Simulation summary

crystal & system & method & remark & E$_{seg}$ at the most stable site vs. the same site type in bulk CuAl$_2$ (negative if bound) [eV] \\
\hline
substitutional Co on Al sites at the θ-CuAl$_2$ (101)[010] symmetric tilt boundary & with 1.08 solute atoms per square nanometre & RPBE & not checked against measurements; a lower structure of the clean boundary exists & -0.94 \\